DFT-HSE06 run on Li2SrNF (space group #63) finished: calculated band gap = 1.88 eV
DFT-HSE06 run on NaLuMg(CN2)F4 (space group #62) finished: calculated band gap = 5.23 eV
r2SCAN+U run on Li3MoF6 (space group #14) finished: calculated band gap = 4.98 eV
DFT-r2SCAN run on ordered Na0.5Li0.5I (space group #122) finished: calculated band gap = 4.59 eV
PBE0 run on MgGa2N2 (space group R-3m) finished: calculated band gap = 3.08 eV
an optimally tuned hybrid with spin-orbit coupling run on SrPb2I6 (space group #162) finished: calculated band gap = 3.35 eV
DFT-HSE06 run on cubic Cs3Sb finished: calculated band gap = 1.27 eV; vs observed: band gap = 1.6 eV (DO3)
DFT-HSE06 run on K2Au2SnS4 (space group P-1) finished: calculated band gap = 2.67 eV; vs observed: band gap = 2.75 eV (triclinic)